Mg5VO6 (C2/m) by r2SCAN meta-GGA → bulk modulus B 175 GPa
Pt16ZrBi (C2/m) by r2SCAN meta-GGA → bulk modulus B 238 GPa
Ca2Pt6Si (C2/m) by DFT (PBEsol) → bulk modulus B 165 GPa
BaLa2CdS5 (I4/mcm) by PET-OMat-S (machine-learned potential) → bulk modulus B 52 GPa